AgMg₂InTe₄ (I4̄2m, #121), F atom occupying a Te lattice site by r²SCAN+rVV10 with HSE06 band edges -> N_unpaired (q = +1) 0.00, N_unpaired (q = 0) 1, N_unpaired (q = -1) 0.00
MgCd3Te4 (I-42m), Cd vacancy, site 4d at 0 0.5 0.25 by r²SCAN+rVV10 with HSE06 band edges (remark: further charges may be stable) -> N_unpaired (q = +2) 0.00, N_unpaired (q = 0) 0.00, N_unpaired (q = -1) 1, N_unpaired (q = -2) 0.00
Ba2BN2F (Pnma), N on F's site by r²SCAN with HSE06 band edges -> N_unpaired (q = 0) 2, N_unpaired (q = -1) 1, N_unpaired (q = -2) 0.00
C₇H₁₄ClN₁₀NdO₆ (P1̄, #2), missing H atom, site multiplicity 2, Wyckoff letter i, coordinates 0.48, 0.34, 0.74 by r²SCAN+rVV10 with HSE06 band edges (remark: further charges may be stable) -> N_unpaired (q = 0) 1, N_unpaired (q = -1) 0.00
3R-MoSeS (R3m), Se vacancy by r²SCAN+rVV10 with HSE06 band edges -> N_unpaired (q = 0) 0.00, N_unpaired (q = -1) 1, N_unpaired (q = -2) 2
calcium metavanadate (CaV₂O₆) (C2/m, #12), F atom occupying an O lattice site, site multiplicity 4, Wyckoff letter i, coordinates 0.09, 0, 0.73 by r²SCAN with HSE06 band edges -> N_unpaired (q = +1) 0.00, N_unpaired (q = 0) 1, N_unpaired (q = -1) 0.00
orthorhombic silver indium disulfide, Ni atom occupying an In lattice site by r²SCAN with HSE06 band edges (remark: further charges may be stable) -> N_unpaired (q = 0) 3, N_unpaired (q = -1) 2
ordered MgTe₀.₅Se₀.₅ (Cm, #8), F atom occupying a Te lattice site, Wyckoff position 2a (0.43, 0, 0.8) by r²SCAN+rVV10 with HSE06 band edges -> N_unpaired (q = +1) 0.00, N_unpaired (q = 0) 1, N_unpaired (q = -1) 0.00